Computed values

| crystal | method | remark | binding energy of the free neutral atom to the sheet (positive if bound) [eV] |
|---|---|---|---|
| interstitial W inside the layer in free-standing monolayer WSe2 (2H) under 2% biaxial tension | HSE06 | the same atoms are lower as another defect; not checked against measurements | 3.37 |